DFT (PBE) predicts that a (110)-oriented diamond-cubic germanium surface (hydrogen-terminated film, 4.0 Å thick) has a surface energy relative to the bulk and H2 molecules of 0.350 J/m².